{"compound": "MgSiAsP", "space_group": "I2_12_12_1", "method": "diffusion Monte Carlo on cohesion (with LDA's fixed nodes, against r²SCAN)", "ΔE_coh (DMC − DFT) [eV per atom]": -0.05}